Simulation summary

Task: estimate the r2SCAN on r2SCAN+rVV10 geometries result for a Cl atom (in ClSb; bonded to Sb) of the adsorbed product of the step O-H* + O-SbCl2* → (O)2SbCl* + HCl (earlier: SbCl3 binds at O-H and loses Cl as HCl) on amorphous SiO2 with 4.1 OH per nm² (coverage 0.69 per nm²) (remark: one small patch, and a learned potential made the glass; the surface is metastable, as it has a lower form; the product may have lower forms; less sure, as electrons probably drifted into a level that the hole pulls down).
Answer: net Bader charge of the core-ionized chlorine atom, core-hole charge included 0.12 e and number of electrons gained by the adsorbate on core-hole formation from Bader analysis, which overestimates the charge transfer 0.21